Computed values

At the r²SCAN level, an a-B0.6Be0.4O1.3/4H-SiC gate stack (remark: a learned potential made the glass) shows a mass density of the insulator of 1.856 g/cm^3 and an ε_∞ of the gate dielectric of 2.184.
At the r²SCAN level, an a-Mg0.8Si0.2O1.2/GaN gate stack (remark: a learned potential made the glass) shows a mass density of the insulator of 2.799 g/cm^3 and an ε_∞ of the gate dielectric of 2.654.
At the r²SCAN level, amorphous Zr0.7Ti0.3O1.22N0.52 on monolayer WSe2 (remark: a learned potential made the glass; this method failed its lab check) shows a mass density of the insulator of 4.945 g/cm^3 and an ε_∞ of the gate dielectric of 5.750.
According to r²SCAN, an a-Mg0.6Sc0.4O1.2/4H-SiC gate stack (remark: a learned potential made the glass) has a mass density of the insulator of 3.260 g/cm^3 and an ε_∞ of the gate dielectric of 3.437.
At the r²SCAN level, an a-Ti0.6Hf0.4O1.45N0.36/4H-SiC gate stack (remark: a learned potential made the glass) shows a mass density of the insulator of 6.335 g/cm^3 and an ε_∞ of the gate dielectric of 5.743.
According to r²SCAN, an a-Ga2Hf2O7/GaAs gate stack (remark: a learned potential made the glass; this method failed its lab check) has a mass density of the insulator of 7.171 g/cm^3 and an ε_∞ of the gate dielectric of 3.766.
According to r²SCAN, an a-TiZrO4/Si gate stack (remark: a learned potential made the glass; this method failed its lab check) has a mass density of the insulator of 4.289 g/cm^3 and an ε_∞ of the gate dielectric of 4.565.
At the r²SCAN level, an a-Tm0.9Ga0.1O1.5/GaN gate stack (remark: a learned potential made the glass) shows a mass density of the insulator of 8.607 g/cm^3 and an ε_∞ of the gate dielectric of 3.689.